Simulation summary

amorphous SiO2 film surface with an areal OH density of 4.1/nm², Mo(CO)6 adsorbed on a full inhibitor layer of CF3COOH (bound by CF3COOH + OH* → C2O2F3* + H2O; 3.4 per nm²), less one molecule per cell,, 1.45 nm² supercell by HSE06-D3(BJ)//r²SCAN+rVV10 (remark: not checked against measurements; one patch of a glass that a learned potential made; the slab has a lower form) => molecular adsorption energy (negative if bound) -0.62 eV
clean Ru(0001) surface, tricarbonyl(trimethylenemethane)ruthenium adsorbed on a full inhibitor layer of isopropanol (bound by iPrOH → C3H7O* + ½ H2; 3.8 per nm²), less one molecule per cell,, 1.57 nm² supercell by rev-vdW-DF2//r²SCAN+rVV10 (remark: not checked against measurements; the inhibitors move aside, over an unknown barrier) => molecular adsorption energy (negative if bound) -2.53 eV
a-Si3N4 with 4.3 NH2/nm² and 4.3 NH/nm², Mo(CO)6 adsorbed on a full inhibitor layer of 2,2,6,6-tetramethyl-3,5-heptanedione (enol) (bound by Hthd + NH2* → C11H19O2* + NH3; 1.7 per nm²), less one molecule per cell,, 1.16 nm² supercell by optB88-vdW//r²SCAN+rVV10 (remark: not checked against measurements; one patch of a glass that a learned potential made; the reference layer relaxed to a lower form; the slab has a lower form) => molecular adsorption energy (negative if bound) -0.84 eV
bare W(110), (diisopropylamino)silane adsorbed on a full inhibitor layer of butanethiol (bound by BuSH → C4H9* + S* + ½ H2; 2.7 per nm²), less one molecule per cell,, 1.48 nm² cell by r²SCAN+rVV10 (remark: not checked against measurements) => molecular adsorption energy (negative if bound) -3.16 eV
amorphous Al2O3 film surface with an areal OH density of 7.2/nm², Mo(CO)6 adsorbed on a full inhibitor layer of butylamine (bound by BuNH2 + OH* → C4H10N* + H2O; 3.6 per nm²), less one molecule per cell,, 1.11 nm² supercell by HSE06-D3(BJ)//r²SCAN+rVV10 (remark: not checked against measurements; one patch of a glass that a learned potential made; the slab has a lower form) => molecular adsorption energy (negative if bound) -0.70 eV
Cu2O(100) with bridging OH at an areal density of 5.6/nm², standing in for copper's native oxide, MoCl5 adsorbed on a full inhibitor layer of aniline (bound by aniline + OH* → C6H6N* + H2O; 4.2 per nm²), less one molecule per cell,, 1.43 nm² supercell by optB88-vdW//r²SCAN+rVV10 (remark: not checked against measurements; the adsorbed precursor is ionized, so this holds only at about one per cell) => molecular adsorption energy (negative if bound) -1.78 eV
clean Mo(110) surface, H2 adsorbed on a full inhibitor layer of hexanethiol (bound by HexSH → C6H13* + S* + ½ H2; 2.6 per nm²), 1.54 nm² supercell by r²SCAN+rVV10 (remark: this method missed its lab check on layers' densities and losses) => molecular adsorption energy (negative if bound) -0.06 eV
hydrogen-terminated silicon (110) surface with one H atom on each topmost Si, MoO2Cl2 adsorbed, 1.25 nm² supercell by rev-vdW-DF2//r²SCAN+rVV10 (remark: not checked against measurements) => molecular adsorption energy (negative if bound) -0.32 eV